Q: What does hybrid DFT (HSE06) give for Si on Al's site next to interstitial H in rhombohedral LaAlO3 (R-3c) (in its lowest form at each charge) (remark: rough, as the host's stress is far from linear; not checked against measurements)?
A: The lowest principal value of the elastic dipole (positive if it expands the crystal) (charge 0) is -8.2 eV, the middle principal value of the elastic dipole (positive if it expands the crystal) (charge 0) is 2.6 eV and the highest principal value of the elastic dipole (positive if it expands the crystal) (charge 0) is 19.5 eV.

Task: estimate the DD-r²SCAN result for Mo on In's site next to N on O's site in bixbyite In2O3 (Ia-3) (in its lowest form at each charge) (remark: the supercell may bias an open shell's anisotropy; not checked against measurements).
Answer: lowest principal value of the elastic dipole (positive if it expands the crystal) (charge +1, Fermi level at the valence band top) -5.2 eV, middle principal value of the elastic dipole (positive if it expands the crystal) (charge +1, Fermi level at the valence band top) -3.7 eV and highest principal value of the elastic dipole (positive if it expands the crystal) (charge +1, Fermi level at the valence band top) -2.6 eV